{"compound": "sixfold-coordinated site on ScF3(100)", "system": "reaction Sc* + 3 F* + CH3OH(g) → Sc vacancy + ScF2(OCH3)(g) + HF(g) at a top Sc atom (originally bonded to 6 F), lateral cell area of 1.62 nm²", "method": "RPBE//r²SCAN+rVV10", "remark": "r2SCAN+rVV10 missed its lab check on which materials etch; includes a rearrangement of the surface; the vacancy's form may be peculiar to r2SCAN+rVV10", "energy change of the overall reaction per etched atom [eV]": 4.72}
{"compound": "amorphous InGaZnO4 (cooled at 270 K/ps)", "system": "In atom (neighbours O at 2.00, 2.05 and 2.23 Å; nearest metal In at 3.07 Å; 2.52 Å from the defect) with the most spin in its sphere at an O vacancy holding one H (charge 0; as H on metal; the missing O was bonded to 1 In and 3 Zn; nearest metals Zn at 1.9 Å, Zn at 2.1 Å, Zn at 2.3 Å, In at 2.5 Å and Ga at 3.7 Å)", "method": "HSE06 on r²SCAN geometries", "remark": "not checked against measurements; a learned potential made the glass; the structure isn't a minimum in HSE06; this method's Ga and In couplings were 30 to 70% too small in two measured radicals; the isotropic part lacks core polarization; this form is never the stable one in HSE06", "Fermi contact term for ¹¹⁵In [MHz]": 5482, "¹¹⁵In hyperfine interaction along the principal axis of weakest coupling [MHz]": 5372, "middle eigenvalue of the In-115 hyperfine matrix (ordered by magnitude) [MHz]": 5377, "strongest principal hyperfine coupling to the indium-115 nucleus [MHz]": 5696}